Within r2SCAN on r2SCAN+rVV10 geometries, an O atom (in C4H13HfN2O; bonded to H and Hf; accepting 2 H bonds from O) of the adsorbed product of the step O-Hf(NMe2)3* + H2O → O-Hf(NMe2)2(OH)* + HNMe2 (earlier: Hf(NMe2)4 binds at O-H and loses NMe2 as HNMe2) on amorphous HfO2 bearing 6.7 OH groups per square nanometer (adsorbed at a surface density of 0.84 × 10¹⁴ per cm²) (remark: one small patch, and a learned potential made the glass; the product may have lower forms) is found to have a ground-state QTAIM charge of O of -1.31 e, a Bader charge of O with the core hole (hole charge included) of -0.88 e and a screening electrons gained by the adsorbate with the core hole (Bader count, which overstates charge transfer) of 0.19.